Simulation summary

r²SCAN gives GaBi<sub>2</sub>SbTe<sub>6</sub> [Cm] (remark: doubtful: the cell and its end members may not have kept one structure) an energy of mixing from BiSbTe3 and BiGaTe3 in the C2/m structure of 6.234 meV/atom.